First-principles data

| crystal | space group | system | functional | remark | result |
|---|---|---|---|---|---|
| ordered Ta0.5Nb0.5C | No. 174 | - | AM05 | - | electronic DOS in a window of about ±0.4 eV centered on the Fermi energy 0.543 states/eV per atom |
| Co1 Ir1 | No. 99 | - | r2SCAN | - | electronic DOS in a window of about ±0.4 eV centered on the Fermi energy 1.051 states/eV per atom; spin polarization near E_F -36.63 %; maximum local spin moment 2.039 μ_B |
| ordered Hf0.5Ti0.5MoSi4 | No. 6 | - | r²SCAN+rVV10 | - | electronic DOS in a window of about ±0.4 eV centered on the Fermi energy 0.370 states/eV per atom |
| TiRuO4 | P-421m | - | AM05 | - | electronic DOS in a window of about ±0.4 eV centered on the Fermi energy 0.528 states/eV per atom |
| Ni1 Pd2 Ru1 Si8 | No. 8 | - | PBE | - | electronic DOS in a window of about ±0.4 eV centered on the Fermi energy 0.268 states/eV per atom |
| N6 Ta1 W5 | No. 156 | - | r2SCAN | - | electronic DOS in a window of about ±0.4 eV centered on the Fermi energy 0.653 states/eV per atom |
| Nb1 O8 Si2 Zr1 | No. 119 | +3.6% uniaxial strain along [001] | PBEsol | - | electronic DOS in a window of about ±0.4 eV centered on the Fermi energy 0.286 states/eV per atom; elastic strain energy 15.74 meV per atom; applied uniaxial stress (σ > 0 for tension) 12.65 GPa |
| Al1 B6 N6 P1 | No. 42 | - | GFN1-xTB (tight binding) | - | electronic DOS in a window of about ±0.4 eV centered on the Fermi energy 0.080 states/eV per atom |
| Mn2CoNi | Pmmm | - | PBE | doubtful: the average over energy may be far from the value at the Fermi level itself, and can even change the other way | electronic DOS in a window of about ±0.4 eV centered on the Fermi energy 1.291 states/eV per atom; spin polarization near E_F -0.87 % |
| Hf1 O8 Si2 W1 | No. 6 | - | r2SCAN | doubtful | electronic DOS in a window of about ±0.4 eV centered on the Fermi energy 0.225 states/eV per atom |
| W2Mo2GeSi7 | P4mm | -1.2% biaxial strain in the (001) plane | PBE | - | electronic DOS in a window of about ±0.4 eV centered on the Fermi energy 0.148 states/eV per atom; elastic strain energy 6.112 meV per atom; average in-plane stress (tensile positive) -5.858 GPa |
| Mn1 Nd2 O4 | No. 69 | on the lattice of Nd2CoO4 | PBEsol | - | electronic DOS in a window of about ±0.4 eV centered on the Fermi energy 1.639 states/eV per atom |
| ordered Ta0.75Nb0.25Co2 | No. 156 | - | LAK | - | electronic DOS in a window of about ±0.4 eV centered on the Fermi energy 0.851 states/eV per atom; spin polarization near E_F -30.24 %; maximum local spin moment 1.779 μ_B |
| Ni | Fm-3m | no spin | PBE | doubtful | electronic DOS in a window of about ±0.4 eV centered on the Fermi energy 2.179 states/eV per atom |
| Re2S3Se | P-3m1 | - | optB88-vdW | - | electronic DOS in a window of about ±0.4 eV centered on the Fermi energy 0.745 states/eV per atom |
| As2 Hf1 Mo1 O2 | No. 12 | - | TPSS | - | electronic DOS in a window of about ±0.4 eV centered on the Fermi energy 0.294 states/eV per atom |
| N3 Nb1 Ta2 | No. 25 | +3% uniaxial strain along [010] | PBE | - | electronic DOS in a window of about ±0.4 eV centered on the Fermi energy 0.120 states/eV per atom |
| Al6 Co1 Pt5 | No. 65 | - | PBE | - | electronic DOS in a window of about ±0.4 eV centered on the Fermi energy 0.415 states/eV per atom; spin polarization near E_F -10.19 %; maximum local spin moment 0.828 μ_B |
| Cd3 S2 Se1 | No. 10 | -1.6% biaxial strain in the (001) plane | PBE+rVV10L | - | electronic DOS in a window of about ±0.4 eV centered on the Fermi energy 0.094 states/eV per atom |
| Ti6Ni16Ge7 | Fm-3m | +1.2% biaxial strain in the (110) plane | r2SCAN | - | electronic DOS in a window of about ±0.4 eV centered on the Fermi energy 0.657 states/eV per atom |
| Mo2 Re1 S8 W1 | No. 44 | - | GFN1-xTB (tight binding) | doubtful: it relaxed to a cell whose proportions differ from the given one's by over 8% | electronic DOS in a window of about ±0.4 eV centered on the Fermi energy 0.245 states/eV per atom |
| C2 Nb1 V1 | No. 74 | - | PBEsol | - | electronic DOS in a window of about ±0.4 eV centered on the Fermi energy 0.467 states/eV per atom; energy relative to the ordered R-3m structure 19.91 meV per atom |
| Zr3Si3P8 | P-6 | at 20 GPa | r2SCAN | - | electronic DOS in a window of about ±0.4 eV centered on the Fermi energy 0.342 states/eV per atom |
| Ni3 Si8 V1 | No. 65 | - | PBE | - | electronic DOS in a window of about ±0.4 eV centered on the Fermi energy 0.433 states/eV per atom |
| C6 Hf3 Nb1 Ti2 | No. 12 | -0.5% biaxial strain in the (001) plane | PBE | - | electronic DOS in a window of about ±0.4 eV centered on the Fermi energy 0.202 states/eV per atom; elastic strain energy 1.039 meV per atom; average in-plane stress (tensile positive) -2.798 GPa |
| Co3 Ni1 Si8 | No. 47 | +2% biaxial strain in the (001) plane | LDA | doubtful: the average over energy may be far from the value at the Fermi level itself, and can even change the other way | electronic DOS in a window of about ±0.4 eV centered on the Fermi energy 0.281 states/eV per atom |
| WMo7N8 | P3m1 | - | RPBE | - | electronic DOS in a window of about ±0.4 eV centered on the Fermi energy 0.403 states/eV per atom |
| C3 Nb2 Ta1 | No. 10 | on the lattice of TaNb2N3 | r2SCAN | - | electronic DOS in a window of about ±0.4 eV centered on the Fermi energy 0.315 states/eV per atom |
| AgCu11Al4 | P-4m2 | at 9 GPa | PBE | - | electronic DOS in a window of about ±0.4 eV centered on the Fermi energy 0.290 states/eV per atom |
| Cl1 Cs2 K2 N1 | No. 6 | - | PBEsol | - | electronic DOS in a window of about ±0.4 eV centered on the Fermi energy 0.508 states/eV per atom |
| Pb1 Si2 | No. 156 | - | MS2 | - | electronic DOS in a window of about ±0.4 eV centered on the Fermi energy 0.147 states/eV per atom |
| Li8 O6 V1 | No. 148 | - | PBE | doubtful | electronic DOS in a window of about ±0.4 eV centered on the Fermi energy 0.234 states/eV per atom; spin polarization near E_F 99.28 % |